Computed values

| Compound | Space group | System | Method | Remark | Result |
|---|---|---|---|---|---|
| reaction Mo(CH2CHCH2)Cp(CO)2* → Mo(CH2CHCH)Cp(CO)2* + H* on Mo(110) precovered with 9.1 CO per nm² | - | supercell area of 1.75 nm² | harmonic transition-state theory on r²SCAN+rVV10//rev-vdW-DF2 | the same calculation in rev-vdW-DF2 missed its lab check on clean surfaces' barriers; any barrier to entering the layer is left out; may be too fast, as any rise to the separated fragments isn't counted | log10 of the probability of reaction per impinging gas molecule at 300 °C, provided the layer does not block it 0.0 |
| amorphous indium-zinc oxide (2:1 In:Zn) | - | In atom (bonded to 6 O at 2.12 to 2.30 Å), pristine, quenched model 3 | HSE06 on r²SCAN geometries | such values missed their lab check, which had only other elements; a learned potential made the glass; the sign means little, as η is near 1 | ¹¹⁵In C_Q 168 MHz |
| a shorted capacitor of tetragonal (P42/nmc) ZrO2 (100) between O-ended IrO2(100) electrodes | - | 8 cation planes thick, clamped to the polar phase's lattice, pseudocubic indices, fourfold axis in the plane along the polar phase's long axis, rutile IrO2 strained to fit the film, single domain | r²SCAN+rVV10 | the same calculation in HSE06 missed its lab check | (φn,top + φn,bottom)/2 2.46 eV; ΦBp (mean of top and bottom interfaces) 2.08 eV |
| HZO | #7 | S_O, O site, 2 Hf + 1 Zr neighbours at a mean 2.11 Å, net moment 1 μB at charge +3 and 0 μB at charge +2, metastable form at charge +2 | HSE06 + one-dimensional multiphonon theory | one charge is never the lowest (negative U); the carrier changes its orbital on the way; the host also self-traps holes; from an extrapolated curve; other routes probably dominate; such values missed their lab check badly, and real capture can be far faster | σp (direct multiphonon, 300 K, q = +2) 7.5e-22 cm²; σp (direct multiphonon, 150 K, q = +2) 5.7e-23 cm²; σp (direct multiphonon, 450 K, q = +2) 2.5e-21 cm²; hole capture coefficient Cp at 300 K by direct multiphonon capture, initial charge state +2 5.5e-15 cm³/s; activation energy of the hole capture cross section near 300 K for charge state +2 0.08 eV |
| tetragonal MgZnSe2 | #115 | Sc_Mg, alloy with ordered site occupancies | r²SCAN+rVV10 | - | net atomic charge of Sc from Bader analysis, defect charge state +1 1.80 e |
| bare tetragonal SrTiO3(001), TiO2-ended | - | ordered monolayer of the alcohol C12H26O (R-OH → RO* + H*, R = dodecyl, H* on a surface anion), coverage 4.95 molecules nm⁻², 3 per surface cell | optB88-vdW on rev-vdW-DF2 geometries | not checked against measurements; protons moved, so the layer isn't quite the equation's product | SAM formation energy per molecule vs the unfunctionalized surface and gas-phase precursor (negative if exothermic) -2.74 eV |
| Pt(CH3)F5* → PtF5* + CH3* on Pt(111) | - | - | RPBE//rev-vdW-DF2 | this method puts whole depositions too far uphill | ΔEr (each adsorbed species calculated separately) 0.43 eV |
| F on N's site with added H near the interface of Si3N4 on the polar faces of GaN | - | Ga-face GaN(0001)/Si3N4, interface no. 1, 6.1 Å on the GaN side | r2SCAN | one site in one model; not checked against measurements | H binding energy at fixed charge state q = +2 (free-atom reference, positive = bound) 0.60 eV; H binding energy at fixed charge state q = +1 (free-atom reference, positive = bound) 2.69 eV; H BE w.r.t. isolated atom (Fermi level at GaN VB maximum, positive = bound) 2.52 eV; energy released on binding a free H atom with the Fermi level in the middle of the GaN band gap 1.60 eV; binding energy relative to an isolated H atom with the Fermi level at the conduction band minimum of GaN (positive = bound) 2.09 eV |
| low-density amorphous structure of InGaZnO4 at 5.24 grams per cubic centimetre | - | O atom (bonded to 1 In and 2 Zn; 3.86 Å from the defect) at an O vacancy with one H 2.3 Å away (charge +1; as H on metal; the missing O was bonded to 1 In, 1 Ga and 1 Zn; the metals nearest to the vacant site are In at 2.1 Å, Zn at 2.4 Å, Ga at 3.3 Å, In at 3.5 Å and Zn at 3.7 Å) | LAK on r²SCAN geometries | such values missed their lab check; a learned potential made the glass; includes a lasting rearrangement of the glass | ¹⁷O C_Q 2.35 MHz |
| aqueous oxidation of the Ge-Si bond of Ge(OH)2-Si on an edge of a ten-atom cage cut from silicon and capped with H, as on a (100) face, with Si elsewhere (a cluster model of SiGe) by H2O2 | - | stepwise oxidative pathway, 1 M etchant, 3 added explicit waters | ωB97M-V/C-PCM//B3LYP-D4 | this method missed its lab check | reactant-complex free energy at 25 °C, referenced to the free reactants 10.2 kJ mol⁻¹; G_rel of the 1st TS (Si–O formation with 2-fold H transfer, 25 °C, separated reactants as reference) 79.4 kJ mol⁻¹; Gibbs energy at 25 °C of intermediate 1 (bond not yet cleaved) with respect to the infinitely separated reactants 57.3 kJ mol⁻¹; ΔG(separated reactants → intermediate 2) at 25 °C (bond cleavage with no replacement) 42.5 kJ mol⁻¹; Gibbs energy of the third transition state relative to the separated reactants (Ge-O forms, O-O breaks and 2 H transfers, 25 °C) 78.5 kJ/mol; free energy of the product complex with respect to the isolated reactants at 25 °C -421.1 kJ mol⁻¹ |
| SiI3OCH3 adsorbed on O-precovered (11.7 nm⁻²) Si-terminated NbSi2(10-12) | - | supercell area of 1.53 nm² | optB88-vdW//rev-vdW-DF2 | the same calculation in rev-vdW-DF2 missed its lab check on clean surfaces; the surface itself rearranges; the layer has a lower arrangement that the search missed; may include a further rebuilding of the surface | binding energy to the surface (negative if bound) -1.02 eV |
| the gas-phase ligand exchange BBr(CH3)2 + Al(CH3)3 → B(CH3)3 + Al(CH3)2Br | - | - | ωB97M-V//ωB97X-D3(BJ) | not checked against measurements | enthalpy of reaction at 298 K -85.6 kJ mol⁻¹; Gibbs free energy of reaction at 100 °C and 1 bar -83.1 kJ mol⁻¹; Gibbs free energy of reaction at 200 °C and 1 bar -82.2 kJ mol⁻¹; Gibbs free energy of reaction at 300 °C and 1 bar -81.2 kJ mol⁻¹; Gibbs free energy of reaction at 400 °C and 1 bar -80.1 kJ mol⁻¹ |
| α-cristobalite SiO2(101) with 4.9 single silanols per nm² | - | band of the Si-O stretch of OH bonded to Si (mixed with the bend of OH bonded to Si; motion of the slab's own bonds; the lower in wavenumber of 2 such; 2 modes per cell) at the reacting site after the step O-Hf(C5H5)(OH)2* + H2O → O-Hf(OH)3* + CpH (earlier: HfCp(NMe2)3 binds at O-H and loses NMe2 as HNMe2, then H2O replaces the grafted group's NMe2 with OH, releasing HNMe2 (twice)), 1.6 nm² cell | PBEsol | the product may have lower forms | bond length averaged over the stretching bonds 1.637 angstrom |
| adsorbate-free Cu (111) facet | - | adsorbed product of the step SiH3(NiPr2) → SiH3* + NiPr2*, areal coverage of 1.14 per square nanometer | r²SCAN on r²SCAN+rVV10 geometries | the product may have lower forms | work function with the adsorbate present 4.01 eV |
| B on Si's site with added H near the interface of pseudomorphic Si0.75Ge0.25 on Si(001) | - | 0.7 Å from interface 1 on the Si side | HISS | one site in one model; one charge is only metastable; the passivant doesn't stay bonded at the defect; the same calculation in HSE06 missed its lab check | Fermi level position above the Si0.75Ge0.25 VBM where the stable charge state changes between 0 and -1 2.09 eV; Fermi level position above the Si0.75Ge0.25 VBM where the stable charge state changes between 0 and -2 1.39 eV |
| amorphous gallium-zinc oxide (2:1 Ga:Zn) | - | O atom (neighbours Ga at 1.85 Å (which has 4 O), Ga at 1.88 Å (4 O), Zn at 1.97 Å (4 O)), defect-free, quenched sample 8, rearranged to a lower-energy structure, broadened by 1 eV, energy axis aligned to the experimental ZnO peak | r²SCAN with half a core hole | not checked against measurements; a learned potential made the glass | O K-edge XANES peak height (absolute cross section, peak 1 of 2) 1.27 Mb; absolute height of the 2nd of 2 peaks in the oxygen K-edge absorption spectrum 0.48 Mb |